crystal	symmetry	case	observed	theory	remark	specific surface energy [J/m^2]
monoclinic InGaO3(100) slab	C2/m	d_slab = 12.7 Å	-	DFT-PBE	doubtful: it includes the strain energy of another functional's geometry	0.36
Pd2SnGe	Pmn21	(100) surface, 7.1 Å film	-	PET-MAD-S 1.6 (machine-learned potential)	-	1.11
trigonal Au2Ag(0001) slab	P-3m1	d_slab = 14.1 Å	-	EAM (force field)	-	1.12
orthorhombic Mo2C(010) slab	Pbcn	d_slab = 12.1 Å	-	DFT-PBE	-	2.98
tetragonal AuPS4(100) slab	I-4	d_slab = 16.4 Å	-	DFT-PBE	-	-0.27
monoclinic PtPdCu2(010) slab	C2/m	d_slab = 5.5 Å	-	DFT-PBE	-	1.70
tetragonal Ta4N5(001) slab	I4/m	d_slab = 8.6 Å	-	SevenNet-0 (machine-learned potential)	-	1.26
tetragonal NaMnP(100) slab	P4/nmm	d_slab = 7.4 Å	-	DFT-r2SCAN	doubtful: it includes the strain energy of another functional's geometry	0.83
ScGaN2	Pmmn	(010) surface, 6.7 Å film	-	DFT (LDA)	doubtful: it includes the strain energy of another functional's geometry	1.26
trigonal ordered In0.5Al0.5Sb(11-20) slab	P3m1	d_slab = 6.7 Å	-	DFT (LDA)	doubtful: it includes the strain energy of another functional's geometry	0.56
orthorhombic Rb2NiTe2(010) slab	Immm	d_slab = 12.3 Å	-	DFT-PBE	-	0.34
akimotoite (MgSiO3)	R-3	(11-20) surface, 9.4 Å film	-	DFT-PBEsol	doubtful: it includes the strain energy of another functional's geometry	1.51
rhombohedral ZnGeN2(11-20) slab	R3m	d_slab = 6.4 Å	-	DFT-PBE	-	1.12
rhombohedral ordered InP0.5Sb0.5(11-20) slab	R3m	d_slab = 6.6 Å	-	DFT-PBEsol	-	0.51
AuIn4	Ccce	(110) surface, 11.4 Å film	-	MACE-MPA-0 (machine-learned potential)	-	0.47
orthorhombic ordered Ga0.2Al0.8As(100) slab	Imm2	d_slab = 8.1 Å	-	DFT-PBE	-	0.68
α-Ti3O5(001) slab	-	d_slab = 14.9 Å	-	DFT-r2SCAN	doubtful: it includes the strain energy of another functional's geometry	1.40
cubic MgAg(110) slab	Pm-3m	d_slab = 6.9 Å	-	EAM (force field)	-	0.66
wurtzite GaAs	P63mc	(10-10) surface, 10.4 Å film	GaAs (F-43m): surface energy 0.76 J/m² ((110) face, fracture surface energy)	PET-OMAD-S+D3(BJ) (machine-learned potential)	-	0.85
hexagonal TiCoSi(10-10) slab	P-62m	d_slab = 5.2 Å	-	CHGNet 0.3.0 (machine-learned potential)	-	1.94
hexagonal GdCl3(0001) slab	-	d_slab = 4.1 Å	-	MACE-MPA-0 (machine-learned potential)	-	0.00
orthorhombic MoNi3(100) slab	Pmmn	d_slab = 6.3 Å	-	EAM (force field)	-	1.60
zinc-blende CdSe(110) slab	F-43m	d_slab = 8.7 Å	-	bond-order (force field)	-	0.75
trigonal Te(0001) slab	-	d_slab = 11.9 Å	-	DFT-PBEsol	doubtful: it includes the strain energy of another functional's geometry	0.37
orthorhombic TiNbGe2(010) slab	Cmmm	d_slab = 4.7 Å	-	DFT-PBE	doubtful: it includes the strain energy of another functional's geometry	0.93
monoclinic Re2Ni4GaAl(100) slab	C2/m	d_slab = 10.6 Å	-	DFT-r2SCAN	doubtful: it includes the strain energy of another functional's geometry	2.38
orthorhombic In2GaP2As(010) slab	Imm2	d_slab = 8.2 Å	-	DFT-PBEsol	-	0.68
Hf6Al2CN	C2/m	(110) surface, 12.7 Å film	-	DFT-r2SCAN	-	2.44
B2 TiCo(110) slab	Pm-3m	d_slab = 10.5 Å	-	SevenNet-l3i5 (machine-learned potential)	-	1.40
NbW2CN2	P-6m2	(11-20) surface, 5.8 Å film	-	DFT-PBE	doubtful: it includes the strain energy of another functional's geometry	2.98
rock-salt ScN(001) slab	Fm-3m	d_slab = 8.9 Å	-	DFT-PBEsol	-	1.35
Hf6C5	C2/m	(110) surface, 14.0 Å film	-	DFT-r2SCAN	doubtful: it includes the strain energy of another functional's geometry	2.92